Simulation summary

hexagonal GaN, platinum interstitial defect, charge +1, spin 1/2, about C1 symmetry, nucleus: Pt with 3 N at 1.95 to 2.45 Å and 5 Ga at 2.23 to 2.67 Å, part of the defect and with the most spin; HSE06 (remark: transition-metal guests' couplings missed their lab check; much of the isotropic part may be the PAW potential's error; the orbital term is left out, and may be large); ¹⁹⁵Pt hyperfine A-tensor eigenvalue closest to zero: -218 MHz; middle-magnitude principal ¹⁹⁵Pt HFCC: -475 MHz; ¹⁹⁵Pt hyperfine A-tensor eigenvalue of greatest magnitude: -877 MHz; core-polarization term of ¹⁹⁵Pt A_iso: -670 MHz